We ran ωB97M-V/SMD//B3LYP-D4 with 12 explicit outer waters on the aqueous equilibrium [Ni(NH3)3(H2O)3]²⁺ + NH3 ⇌ [Ni(NH3)4(H2O)2]²⁺ + H2O (remark: this method missed its lab check; the method's mean absolute error on like measurements is 1.8 log units) and found that its log10 of the binding constant at 25 °C is 2.7 and its standard Gibbs energy of reaction at 25 °C is -15.5 kJ/mol.
We ran HISS on a N$_2$ molecule at an interstitial site in amorphous InGaZnO with an In:Ga:Zn ratio of 4:1:1 (site beside a cavity, molecular N$_2$ when q = 0, no metal–N bond at either end, n-type limit with E$_F$ at the CBM, vs. N$_2$ gas) (remark: a learned potential made the glass; not checked against measurements; without dispersion; one site in one model) and found that its formation energy (charge 0) is 1.38 eV.
When gaseous Ir(OMe) (name: methoxoiridium) is calculated with B2GP-PLYP-D3(BJ)//ωB97X-D3(BJ) (remark: not checked against measurements; a ground state's spin is unsure; spin-contaminated), the adiabatic electron affinity is 1.26 eV.
When Ta vacancy in amorphous Cu$_{50}$Ta$_{50}$ (site-averaged) is calculated with RPBE on r2SCAN geometries (remark: not checked against measurements; a learned potential made the glass; only 2 sites gave a value; sites were chosen for an easy hop of the host's atom), the barrier for a neighbouring Ta atom to hop in is 0.41 eV.
We ran GGA-PBEsol on the band of the bend of OH bonded to Si (mixed with the motion of the slab's own bonds; the higher in wavenumber of 2 such; 2 modes per cell) at the reacting site before the step O-H* + SiMe3Cl → O-SiMe2Cl* + CH4 on OH-terminated α-cristobalite SiO$_2$(101) with 4.9 single Si-OH groups per nm² (in-plane cell area of 1.6 nm²) (remark: not checked against measurements; rough, from few k-points) and found that its infrared intensity (per cell, summed over both in-plane directions) is 200 km/mol.
We ran r2SCAN+rVV10 on an O atom (bonded to C and Al, and to Al of the surface) of intact adsorbed AlMe2(OiPr) on Al$_2$O$_3$ (amorphous, 7.2 surface OH per nm²) (surface concentration Γ = 0.90 nm⁻²) (remark: one small patch, and a learned potential made the glass; the surface is metastable, as it has a lower form; a bond of the surface opens) and found that its bond length O-C is 1.46 Å, its bond length O-Al is 1.89 Å, its bond length O-Al (to the surface) is 1.88 Å and its height above the adsorbate-free surface's top heavy atom is 0.1 Å.
We ran LDA on r2SCAN+rVV10 geometries on a substrate-free Hf$_{0.5}$Zr$_{0.5}$O$_2$ film 5 cation layers thick, cut parallel to the (101) plane of the monoclinic P21/c crystal (Hf and Zr alternating from plane to plane, clean and uncapped) (remark: not checked against measurements) and found that its surface energy (mean of both faces) is 1.95 J/m², its energy relative to the bulk monoclinic (P21/c) phase is 999.2 meV per cation and its magnitude of the difference between its faces' vacuum levels is 0.66 eV.
We ran HSE06-D3(BJ)//r2SCAN+rVV10 on the etch step (*Ge)2GeCl2 + Cl(g) → (*Ge)GeCl3 + *Ge• (Cl• breaking the Ge-Ge back bond; once the site has reacted with 1 Cl2) on mono-Cl-terminated Ge(100)-(2×1) (one Cl bonded to each dimer atom) (surface area of 1.28 nm² per cell) (remark: this method missed its lab check on barriers; includes the strain of a crowded layer; semilocal DFT tends to lower or remove radicals' barriers; the path was followed in a higher electronic state; without the halogen atom's spin-orbit coupling) and found that its transition-state energy (relative to the separated reactants) is -0.09 eV.
When a near-interface N dangling bond back-bonded to two Si and one Ga for Si$_3$N$_4$ on polar GaN faces (1.5 Å into the amorphous Si3N4 from interface 1, the Ga face, (0001), of GaN against Si3N4, total charge 0, reaction: N-H → bare N + H on a nearby anion) is calculated with HISS + transition-state theory with a kT/h prefactor (remark: one path at one site in one model; not checked against measurements), the log10 of the zero-point-corrected forward rate per second (at 125 °C) is 8.6, the log10 of the zero-point-corrected forward rate per second (at 400 °C) is 10.6, the log10 of the zero-point-corrected reverse rate per second (at 125 °C) is 9.8 and the log10 of the zero-point-corrected reverse rate per second (at 400 °C) is 11.3.
We ran HSE on a titanium-for-germanium substitution ($\mathrm{Ti_{Ge}}$) in rutile germania (space group P4$_2$/mnm, no. 136) (net spin moment: 0 μB for charge 0, 1 μB for charge -1) (remark: such values missed their lab check) and found that its relaxation energy (charge 0, from the geometry of charge -1) is 0.86 eV, its Huang Rhys factor (charge 0, from the geometry of charge -1) is 11, its effective phonon energy (charge 0, along the 0/-1 configuration coordinate) is 72 meV, its relaxation energy (charge -1, from the geometry of charge 0) is 0.84 eV, its Huang Rhys factor (charge -1, from the geometry of charge 0) is 11 and its effective phonon energy (charge -1, along the 0/-1 configuration coordinate) is 70 meV.
We ran optB88-vdW//rev-vdW-DF2 on the reaction MoO(CH2CHCH2)* → Mo(CH2CHCH2)* + O* on Mo(110) (remark: the same calculation in rev-vdW-DF2 missed its lab check) and found that its activation barrier from the adsorbed reactant is 0.84 eV.
When gaseous BBr3(SMe2) (name: tribromo(dimethyl sulfide)boron) is calculated with binary-encounter-Bethe (BEB) theory on Hartree-Fock orbitals with an ωB97M-V threshold (remark: not checked against measurements), the total electron-impact ionization cross section at 10 eV is 0.0923 Å², the total electron-impact ionization cross section at 12 eV is 1.28 Å², the total electron-impact ionization cross section at 15 eV is 4.33 Å², the total electron-impact ionization cross section at 20 eV is 9.64 Å², the total electron-impact ionization cross section at 30 eV is 16.7 Å² and the total electron-impact ionization cross section at 50 eV is 21.9 Å².
We ran r²SCAN on InAs (F-43m) at a substitutional C doping level of 2.8×10²⁰ cm⁻³ (In-site dopant fraction x = 1.56%) (neutral impurity under periodic boundary conditions, site-symmetry group -43m, cell constrained to the undoped r2SCAN+rVV10 lattice) (remark: not checked against measurements) and found that its mean nearest-neighbor distance of C is 2.145 Å, its displacement of C from the lattice site is 0.00 Å and its mean nearest-neighbor distance of the replaced atom in the undoped host is 2.634 Å.
We ran ωB97M-V/SMD//B3LYP-D4 with no outer waters and a literature proton hydration energy on the acid dissociation [FeCl$_3$(H$_2$O)$_3$] ⇌ [FeCl$_3$(OH)]⁻ + H⁺ + 2 H$_2$O in water (remark: this method missed its lab check; the method's mean absolute error on like measurements is 4.1 log units) and found that its pKa at 25 °C is -2.5 and its standard Gibbs energy of reaction at 25 °C is -14.2 kJ/mol.
We ran optB86b-vdW on r2SCAN geometries on cobalt diffusion via vacancies in hexagonal titanium silicon carbide (space group P6$_3$/mmc, no. 194) (substitutional on the Si site, paired with V_Si) (remark: not checked against measurements; a lower path may be missing; activation energies built on it missed their lab check) and found that its migration barrier (within the (001) plane) is 0.90 eV and its top of the highest hop in which the guest moves (above the lowest guest-vacancy pair) is 0.50 eV.
When the reaction Sc* + 3 F* + 2 SiCl4(g) → Sc vacancy + ScFCl2(g) + 2 SiFCl3(g) at a top Sc atom (originally bonded to 6 F) on ScF3(100) at its sixfold site (1.62 nm² cell) is calculated with HSE06-D3(BJ)//r2SCAN+rVV10 (remark: r2SCAN+rVV10 missed its lab check on which materials etch; includes a rearrangement of the surface; the vacancy's form may be peculiar to r2SCAN+rVV10), the overall reaction energy per atom removed is 4.34 eV.
When the gas-phase dissociative ionization e⁻ + Si(NHtBu) → Si + NHtBu⁺ (rearranged) + 2 e⁻ is calculated with PBE0-D3(BJ)//ωB97X-D3(BJ) (remark: not checked against measurements), the thermochemical threshold energy at 0 K is 9.08 eV.
We ran LDA on anatase TiO$_2$ co-doped with 1 Y substituting for Ti and 1 interstitial Li per 8 formula units (most stable arrangement identified, unstressed, Cm (No. 8), ideal anatase frame with a ≤ b, mechanically clamped monodomain at 0 K) (remark: the same calculation in r2SCAN+rVV10 missed its lab check; a very soft mode makes the permittivity uncertain along one axis; functionals give different space groups; the cell is polar, so this may be a frozen ferroelectric's response) and found that its lowest principal static permittivity is 20.7, its middle principal static permittivity is 42.7 and its highest principal static permittivity is 188.
We ran LAK ΔSCF on r2SCAN geometries on an O atom (neighbours In at 2.17 Å (which has 5 O), In at 2.22 Å (5 O), In at 2.28 Å (4 O), In at 2.32 Å (6 O); 3.64 Å from the defect) at an O vacancy (charge 0; the missing O was bonded to 3 In; nearest metals In at 1.5 Å, In at 1.8 Å, In at 3.0 Å, In at 3.6 Å and In at 3.7 Å) in amorphous In2O3 (remark: not checked against measurements; a learned potential made the glass) and found that its core-level O 1s binding-energy shift (relative to its element's mean in the defect-free film) is 0.33 eV.
We ran a collision-limit estimate on PBE0-D3(BJ) on the gas-phase reaction Si(NH2)(NMe2)3 → Si(NH2)(NMe2)2 + NMe2 (remark: not checked against measurements) and found that its log10 of an upper bound on the high-pressure rate constant in s⁻¹ (200 °C) is -22.0, its log10 of an upper bound on the high-pressure rate constant in s⁻¹ (300 °C) is -14.5 and its log10 of an upper bound on the high-pressure rate constant in s⁻¹ (400 °C) is -9.2.
When an arsenic-for-nitrogen substitution ($\mathrm{As_{N}}$) in wurtzite aluminum nitride (charge +1, spin 1/2, about C3v symmetry, nucleus: Al with 4 N at 1.90 to 1.91 Å, 3.13 Å from the atom with the most spin) is calculated with r2SCAN on HSE06 geometries, the quadrupole coupling eQVzz/h of ²⁷Al is 1.16 MHz and the net spin on the atom (in its Voronoi cell) is 0.003 electrons.
We ran LAK on AuCu3-type lanthanum tristannide (r²SCAN geometry) and found that its product ρλ of resistivity and mean free path (constant mean free path) is 9.40 ×10⁻¹⁶ Ω m².
We ran ωB97X-D3(BJ) on gaseous GaMe(NMe3)⁺ (doublet, cation of: methyl(trimethylamine)gallium) and found that its Ga-C distance (center to ligand) is 1.980 Å, its Ga-N distance is 2.090 Å and its C-Ga-N angle is 111 degrees.
We ran transition-state theory on rev-vdW-DF2//r2SCAN+rVV10 on the reaction Hf(NMe2)4 → C8H23HfN4* + H* (by C-H scission; Hf(NMe2)4 = tetrakis(dimethylamido)hafnium) at a full inhibitor layer of diethyl sulfide (bound by Et2S → C2H5S* + C2H5*; 2.5 per nm²), less one molecule per cell, on Ru (0001), bare (surface cell area 1.57 nm², p = 10 Pa) (remark: not checked against measurements; assumes that the H is carried off; no path to this product was searched; the inhibitors move aside, over an unknown barrier; with estimated vibrations) and found that its log10 of the net rate per site in s⁻¹, ignoring competing reactions (150 °C) is -2.3, its log10 of the net rate per site in s⁻¹, ignoring competing reactions (250 °C) is -3.2 and its log10 of the net rate per site in s⁻¹, ignoring competing reactions (350 °C) is -3.7.